Calculated properties

1. rhombohedral MgIn2Se4 (R-3m, #166), gap: G0W0, wavelength: 589, thickness: 500: r2SCAN with independent particles and G0W0's gap, at long wavelengths independent-particle refractive index in the long-wavelength limit 2.42, Δn(ω→0) in the IPA 0.179